r²SCAN gives SeTe7Zn8 (R3m, no. 160) an electron band mass of 0.17 m_0.
SG4 predicts that Hg2S5Se2Zn5 (R3m, no. 160) has an electron band mass of 0.09 m_0.